zinc-blende ZnSe (space group F-43m), vacancy of Se next to a vacancy of Zn, in its lowest form at each charge by r2SCAN (remark: not checked against measurements) → lowest eigenvalue of the elastic dipole tensor in charge state 0 (positive for lattice expansion) -0.8 eV, P2 (q = 0), elastic dipole tensor eigenvalue with P1 ≤ P2 ≤ P3 (positive for expansion) 1.6 eV, largest eigenvalue of the defect force-dipole tensor at charge 0 (positive when the defect expands the lattice) 1.6 eV
wurtzite GaN, Cd–B complex (Cd_Ga–B_Ga), lowest-energy configuration for each charge state by DD-r2SCAN (remark: not checked against measurements) → lowest eigenvalue of the elastic dipole tensor in charge state 0 (positive for lattice expansion) -7.8 eV, P2 (q = 0), elastic dipole tensor eigenvalue with P1 ≤ P2 ≤ P3 (positive for expansion) -4.9 eV, largest eigenvalue of the defect force-dipole tensor at charge 0 (positive when the defect expands the lattice) -3.1 eV
monoclinic ZrO2 (space group P21/c), Ga on Zr's site next to interstitial F, in its lowest form at each charge by r2SCAN (remark: not checked against measurements) → lowest principal value of the force dipole tensor at defect charge q = -2, Fermi level at the top of the valence band (positive when it dilates the crystal) -7.2 eV, P2 (principal elastic dipole components ordered P1 ≤ P2 ≤ P3, positive = expansive), q = -2, EF = E_VBM -3.4 eV, largest eigenvalue of the defect force-dipole tensor at charge -2, with the Fermi level at the valence band edge (positive when the defect expands the lattice) 7.1 eV
wurtzite AlN (space group P63mc), Mg on Al's site next to Zn on Al's site, in its lowest form at each charge by r2SCAN (remark: not checked against measurements) → lowest eigenvalue of the elastic dipole tensor in charge state 0 (positive for lattice expansion) 6.5 eV, P2 (q = 0), elastic dipole tensor eigenvalue with P1 ≤ P2 ≤ P3 (positive for expansion) 10.2 eV, largest eigenvalue of the defect force-dipole tensor at charge 0 (positive when the defect expands the lattice) 15.2 eV
orthorhombic Si₂N₂O (space group Cmc2₁, no. 36), silicon–oxygen divacancy (V_Si–V_O), lowest-energy configuration for each charge state by DD-r2SCAN (remark: the spin is unsure; the supercell may bias an open shell's anisotropy; not checked against measurements) → lowest eigenvalue of the elastic dipole tensor in charge state 0 (positive for lattice expansion) -1.3 eV, P2 (q = 0), elastic dipole tensor eigenvalue with P1 ≤ P2 ≤ P3 (positive for expansion) 3.7 eV, largest eigenvalue of the defect force-dipole tensor at charge 0 (positive when the defect expands the lattice) 4.5 eV
zircon (ZrSiO₄), K interstitial defect, in the most stable geometry along its diffusion pathway by r2SCAN (remark: not checked against measurements) → lowest principal value of the force dipole tensor at defect charge q = +1, Fermi level at the top of the valence band (positive when it dilates the crystal) 7.8 eV, P2 (principal elastic dipole components ordered P1 ≤ P2 ≤ P3, positive = expansive), q = +1, EF = E_VBM 24.9 eV, largest eigenvalue of the defect force-dipole tensor at charge +1, with the Fermi level at the valence band edge (positive when the defect expands the lattice) 26.4 eV
diamond cubic Si, Se–Se complex (Se_Si–Se_Si), lowest-energy configuration for each charge state by HSE06 → lowest principal value of the force dipole tensor at defect charge q = +1, Fermi level at the top of the valence band (positive when it dilates the crystal) 2.8 eV, P2 (principal elastic dipole components ordered P1 ≤ P2 ≤ P3, positive = expansive), q = +1, EF = E_VBM 2.8 eV, largest eigenvalue of the defect force-dipole tensor at charge +1, with the Fermi level at the valence band edge (positive when the defect expands the lattice) 13.3 eV
c-BAs, vacancy–Be complex (V_B–Be_B), lowest-energy configuration for each charge state by r2SCAN (remark: the spin is unsure; not checked against measurements) → lowest principal value of the force dipole tensor at defect charge q = -1, Fermi level at the top of the valence band (positive when it dilates the crystal) -10.5 eV, P2 (principal elastic dipole components ordered P1 ≤ P2 ≤ P3, positive = expansive), q = -1, EF = E_VBM 4.1 eV, largest eigenvalue of the defect force-dipole tensor at charge -1, with the Fermi level at the valence band edge (positive when the defect expands the lattice) 13.8 eV
cubic C (space group Fd3̄m, no. 227), Ru interstitial defect, in the most stable geometry along its diffusion pathway by PBEsol (remark: a rival form or path lies close; the same calculation in r2SCAN missed its lab check) → lowest eigenvalue of the elastic dipole tensor in charge state 0 (positive for lattice expansion) 43.0 eV, P2 (q = 0), elastic dipole tensor eigenvalue with P1 ≤ P2 ≤ P3 (positive for expansion) 48.0 eV, largest eigenvalue of the defect force-dipole tensor at charge 0 (positive when the defect expands the lattice) 92.3 eV
tetragonal HfSiO₄ (space group I4₁/amd, no. 141), Mo interstitial defect, in the most stable geometry along its diffusion pathway by HSE06 (remark: the supercell may bias an open shell's anisotropy; not checked against measurements) → lowest principal value of the force dipole tensor at defect charge q = +2, Fermi level at the top of the valence band (positive when it dilates the crystal) 12.4 eV, P2 (principal elastic dipole components ordered P1 ≤ P2 ≤ P3, positive = expansive), q = +2, EF = E_VBM 12.9 eV, largest eigenvalue of the defect force-dipole tensor at charge +2, with the Fermi level at the valence band edge (positive when the defect expands the lattice) 26.1 eV
baddeleyite-type HfO₂, F–Y complex (Fᵢ–Y_Hf), lowest-energy configuration for each charge state by HSE06 (remark: not checked against measurements) → lowest principal value of the force dipole tensor at defect charge q = -2, Fermi level at the top of the valence band (positive when it dilates the crystal) 9.5 eV, P2 (principal elastic dipole components ordered P1 ≤ P2 ≤ P3, positive = expansive), q = -2, EF = E_VBM 11.0 eV, largest eigenvalue of the defect force-dipole tensor at charge -2, with the Fermi level at the valence band edge (positive when the defect expands the lattice) 17.8 eV
corundum (Al₂O₃), Mg–Cl complex (Mg_Al–Cl_O), lowest-energy configuration for each charge state by r2SCAN (remark: not checked against measurements) → lowest eigenvalue of the elastic dipole tensor in charge state 0 (positive for lattice expansion) 16.5 eV, P2 (q = 0), elastic dipole tensor eigenvalue with P1 ≤ P2 ≤ P3 (positive for expansion) 24.6 eV, largest eigenvalue of the defect force-dipole tensor at charge 0 (positive when the defect expands the lattice) 31.8 eV
4H-SiC, vacancy–Ga complex (V_C–Ga_Si), lowest-energy configuration for each charge state by HSE06 (remark: not checked against measurements) → lowest eigenvalue of the elastic dipole tensor in charge state 0 (positive for lattice expansion) -3.3 eV, P2 (q = 0), elastic dipole tensor eigenvalue with P1 ≤ P2 ≤ P3 (positive for expansion) -1.4 eV, largest eigenvalue of the defect force-dipole tensor at charge 0 (positive when the defect expands the lattice) 13.0 eV